Computed values

Within hybrid DFT (HSE06), a Co5Pd3(11-20) slab in P3m1 (5.2 Å film) (remark: doubtful: the run may have ended in a false, metastable or unconverged electronic or spin state) is found to have a net magnetic moment μ of 1.42 μB/atom.